DFT results

crystal  space group  case  method  remark  result
aluminum  Fm-3m  Mo_Al-N_i pair, cell with 108 lattice sites, defect–defect distance 4.29 Å, 1 bridging host atom, N 4-fold coordinated to Al  r²SCAN  -  minimum N-Al distance 1.85 Å
N at the asymmetric 35.4° grain boundary (1 -4 1)/(-11 -4 5) (Σ27) in L12 Al3Sc  -  minimum-energy arrangement found, solute density 1.88 atoms nm⁻²  r²SCAN  the solute changed the boundary's structure; a lower structure may exist  minimum N-Al distance 1.87 Å; average volume of Voronoi cells centered on N solute atoms 10.0 Å^3